Calculated properties

monoclinic ZrO2 in P21/c, Al on Zr's site next to Ga on Zr's site, charge -1, spin 1/2, about C1 symmetry, nucleus: Zr with 7 O at 2.03 to 2.29 Å, 2.23 Å from the atom with the most spin by DD-PBE0 on HSE06 geometries (remark: this charge is never the stable one) → quadrupole coupling eQVzz/h of ⁹¹Zr 36.0 MHz, net spin on the atom (in its Voronoi cell) -0.008 electrons
HfZrO4 in Pc, Al–La defect pair (Al(Hf)–La(Hf)), polar orthorhombic phase, Hf and Zr in alternate (001) planes, charge -1, spin 1/2, about C1 symmetry, nucleus: Zr with 7 O at 2.02 to 2.28 Å, 2.28 Å from the atom with the most spin by r²SCAN on HSE06 geometries (remark: this charge is never the stable one) → quadrupole coupling eQVzz/h of ⁹¹Zr -34.0 MHz, net spin on the atom (in its Voronoi cell) -0.007 electrons